Simulation summary

At the DFT (PBEsol) level, Na2GeSe3 (space group P21/c) shows an enthalpy of formation of -0.74 eV atom⁻¹.

At the r²SCAN-L level, a neutral In vacancy in In2Au4SbBi (space group I4/mmm) (32-atom cell, from the pure elements) (remark: doubtful: it includes the strain energy of another functional's geometry) shows an E_form of 0.88 eV.

According to DFT (PBEsol), the (100) surface of Sc2V3O8 (space group C2/m) (9.9 Å film) has an E_vac − EF of 1.77 eV.

At the DFT (PBEsol) level, the (010) face of Bi3PS3 (space group P2_1/m, monoclinic) (10.2-Å-thick slab) shows a surface energy per unit area of 0.55 J m⁻².

According to DFT (r2SCAN), the Ta-Rh compound Ta4Rh5 (space group I4/mmm, tetragonal) has a volume of 15.5 Å3/atom.

At the TASK level, the (10-10) face of indium bismuth selenide InBiSe2 (space group R-3m, rhombohedral) (11.0-Å-thick slab) shows a calculated minimum direct energy gap of 0.661 eV.

According to DFT-LDA, Si at the P position (4-fold site) in sodium calcium aluminum phosphide Na3Ca3AlP4 (space group P6_3mc, hexagonal) (1-in-16 replacement) (remark: doubtful: it includes the strain energy of another functional's geometry) has a substitutional energy of 2.54 eV.

At the DFT (r2SCAN) level, Cu substituting for Hf in Hf2Si (space group I4/mcm) (6.25% Cu) shows an electronic density of states near the Fermi level (within about 0.4 eV) of 0.542 states/eV per atom.